Within DFT-PBEsol, FeRuSiP in Pm (2 + 2 superlattice) is found to have a mean distance from Fe to its 6 nearest neighbours of 2.316 Å and a mean distance from Ru to its 6 nearest neighbours of 2.408 Å.